Computed values

Crystal & System & Method & Shortest C-C bond length [Å] & Longest C-C bond length [Å] & Shortest C-H bond length [Å] & Longest C-H bond length [Å] \\
\hline
gaseous cod⁺ & doublet, cation of: 1,5-cyclooctadiene & ωB97X-D3(BJ) & 1.381 & 1.546 & 1.097 & 1.104 \\